First-principles data

HSE06-D3(BJ)//r2SCAN+rVV10 with a ωB97M-V cluster correction gives the reaction AsCl3(g) → AsCl2* + Cl* (dissociative adsorption) at the two atoms of one dimer (bare Ge and bare Ge) on H-terminated Ge(001)-(2×1) except at the reaction site (2.56 nm² surface cell) (remark: r2SCAN+rVV10 missed its lab check on barriers; a barrierless path may exist) an activation energy with respect to the adsorbed reactant of 0.15 eV, a TS energy vs. separated reactants of -0.45 eV, a backward reaction barrier of 2.23 eV and an overall kinetic barrier (largest cumulative energy climb between any state and a later one) of 0.15 eV. PBEsol on HSE06 geometries gives As on N's site next to As on N's site in wurtzite GaN in P63mc (charge +1, spin 1/2, about Cs symmetry, nucleus: Ga with 2 N at 1.87 Å and 2 As at 2.29 Å, 2.29 Å from the atom with the most spin) a ⁶⁹Ga quadrupolar coupling constant C<sub>Q</sub> of -37.7 MHz and a Voronoi spin population of the atom of 0.056 electrons. r2SCAN+rVV10 predicts that a Cl atom (bonded to Si, and to Ta of the surface; Cl-Si 2.28 Å, Cl-surface Ta 2.62 Å; one of 2 alike) of intact adsorbed Si2Cl6 on clean, distorted cubic TaN(100) surface (adsorbed at an areal density of 0.65/nm²) (remark: the thin slab distorts; the surface is metastable, as it has a lower form; partly dissociated, with a bond stretched by over 18%) has a vertical offset Δz from the highest non-H atom of the pre-adsorption surface of 1.9 Å. DFT-PBEsol gives an isolated zinc adatom at a B step on Zn(0001) (remark: the same calculation in r2SCAN+rVV10 missed its lab check on metal adatoms) an adsorption energy at the base of the step, with respect to an isolated atom (negative means binding) of -1.226 eV. DFT-HSE06 gives a C-on-Si antisite defect adjacent to a Mg dopant on a Si site in 4H-SiC (4H polytype, charge 0, spin 1, on the hexagonal site of Si and the quasi-cubic site of Si, about C1 symmetry, nucleus: Mg with 4 C at 2.09 to 2.21 Å, part of the defect, 3.12 Å from the atom with the most spin) (remark: the ground state is unsure; the isotropic part lacks core polarization) an isotropic part of the ²⁵Mg hyperfine tensor of 4.81 MHz and an anisotropic ²⁵Mg hyperfine coupling constant b (A∥ = a + 2b) of -1.50 MHz. r2SCAN+rVV10 predicts that the band of the rock of CH2 bonded to C and N (mixed with the rock of CH3 bonded to C; one mode per cell) at the reacting site after the step (O)2Hf(NEtMe)2* + H2O → (O)2Hf(NEtMe)(OH)* + HNEtMe (earlier: Hf(NEtMe)4 binds at O-H and loses NEtMe as HNEtMe, then the grafted group loses NEtMe as HNEtMe to another O-H) on amorphous SiO2 with 4.1 OH per nm² (1.5 nm² cell) (remark: one small patch, and a learned potential made the glass; the product may have lower forms) has a proportion of the band due to the named motion of 46 %. RPBE + transition-state theory with a kT/h prefactor predicts that a regular Si-Si bond near the interface of SiO2 on Si(001) (model 2) (1.9 Å into the Si from interface 1, total charge 0, reaction: Si-Si + HF → Si-F + H-Si) (remark: one path at one site in one model; an end point may not be fully relaxed; the reactants have a lower arrangement; not checked against measurements) has a log10 of the forward rate constant (s⁻¹) from the ZPE-corrected barrier at 125 °C of -3.2 and a log10 of the forward rate constant (s⁻¹) from the ZPE-corrected barrier at 400 °C of 3.6. r2SCAN+rVV10//rev-vdW-DF2 predicts that Al(CH<sub>3</sub>CH(CH<sub>2</sub>)CH<sub>3</sub>)(Cp)(ads) → Al(Cp)(ads) + CH<sub>3</sub>CH(CH<sub>2</sub>)CH<sub>3</sub>(ads) on Ni<sub>2</sub>Al<sub>3</sub>(10-11) (Al termination) (remark: the same calculation in rev-vdW-DF2 missed its lab check) has an E<sub>a</sub> from the adsorbed reactant of 0.57 eV. r2SCAN+rVV10//rev-vdW-DF2 gives the reaction 4/3 ScSi(s) + SiCl4(g) → 4/3 ScCl3(s) + 7/3 Si(s) (remark: not checked against measurements) an E<sub>elec</sub>(products) − E<sub>elec</sub>(reactants) of -4.02 eV, a ΔG at 200 °C with each gas at 1 bar of -3.14 eV, a ΔG at 300 °C with each gas at 1 bar of -2.97 eV and a ΔG at 400 °C with each gas at 1 bar of -2.81 eV. DFT-HSE06 predicts that a Ce dopant on an Al site in wurtzite AlN in P6<sub>3</sub>mc (neutral charge state with 1 unpaired electron) has a minimum principal value of the onsite force-constant tensor Φ<sub>ii</sub> of the cerium atom of 21.2 eV/Å², a middle eigenvalue of the on-site force-constant matrix of Ce of 22.1 eV/Å² and an on-site force constant of Ce along the stiffest direction of 22.1 eV/Å². DFT-r2SCAN gives a Ga atom (bonded to 4 O; 3.16 Å from the defect) at interstitial H (charge -1; as H on metal; nearest metals Ga at 1.5 Å, Ga at 2.4 Å, Ga at 3.1 Å, Ga at 3.2 Å and Ga at 3.3 Å) in glassy Ga<sub>2</sub>O<sub>3</sub> (remark: such values missed their lab check; a learned potential made the glass; usually not the lowest form at this charge) a C_Q (e²qQ/h) of ⁷¹Ga of -13.7 MHz and a quadrupole asymmetry parameter η of 0.87. DFT-HSE06 predicts that Nb on Hf's site next to Y on Hf's site in monoclinic HfO2 in P21/c (charge +1, spin 1/2, about C1 symmetry, nucleus: Nb with 7 O at 1.88 to 2.24 Å, part of the defect, 3.71 Å from the atom with the most spin) (remark: transition-metal guests' couplings missed their lab check) has a principal component of A(⁹³Nb) with the smallest absolute value of -0.87 MHz, an intermediate-magnitude ⁹³Nb A-tensor eigenvalue of -1.81 MHz, a largest-magnitude principal value of the ⁹³Nb hyperfine tensor of -2.10 MHz and a core spin-polarization correction to the Fermi-contact hyperfine parameter a<sub>iso</sub> of ⁹³Nb of 0.07 MHz. DD-PBE0 on HSE06 geometries predicts that a Cl dopant on an O site adjacent to a Zn dopant on an Al site in α-Al<sub>2</sub>O<sub>3</sub> (charge +1, spin 1/2, about C1 symmetry, nucleus: Al with 6 O at 1.85 to 1.96 Å, 1.96 Å from the atom with the most spin) has an e²qQ/h of ²⁷Al of 4.85 MHz and a Voronoi spin population of the atom of -0.005 electrons. r2SCAN molecular dynamics gives the recoil ejection of AlO from the surface of initially bare Al(110), then modified (added O: 2.2 per nm²) (kick along the outward normal to the group AlO as a whole with ligands that it shared with its neighbours, which has 6 Al-Al, 1 Al-O and 2 O-Al bonds to the surface and whose Al lies 1.29 Å below the highest atom, 0.90 nm² cell at 0 K, one trajectory after a recoil of 8.59 eV, the departing fragment being the kicked atoms with any ligands that hung on them, less any that have broken away) a rise of the leaving fragment at t = 108.7 fs of 3.51 Å, a rise of the leaving fragment at t = 147.5 fs of 5.79 Å, a rise of the leaving fragment at t = 150.5 fs of 5.84 Å, a rise of the leaving fragment at t = 153.5 fs of 5.89 Å and a rise of the leaving fragment at t = 156.5 fs of 5.94 Å. r2SCAN on HSE06 geometries gives Pt on Mg's site in MgO in Fm-3m (charge -1, spin 1/2, about D4h symmetry, nucleus: O with 5 Mg at 1.99 to 2.13 Å and 1 Pt at 2.25 Å, 2.25 Å from the atom with the most spin, mean of 4 alike) (remark: in a test radical the isotropic part was over 25% off the all-electron value) a Fermi contact hyperfine coupling a<sub>iso</sub> of ¹⁷O of -68.9 MHz and an A<sub>dip</sub>(¹⁷O) (A∥ = A<sub>iso</sub> + 2A_dip) of -12.4 MHz. TASK gives a Si dangling bond (backed by three N) with P in place of the Si near the interface of SiO2 on Si3N4 (model 2) (2.3 Å into the amorphous Si3N4 from interface 1) (remark: one site in one model; the defect moves or rebonds away from this site; its depth differs with its charge; the same calculation in HSE06 missed its lab check) an E(0/-2) − E<sub>V</sub>, with E<sub>V</sub> of amorphous Si<sub>3</sub>N<sub>4</sub> of 2.56 eV.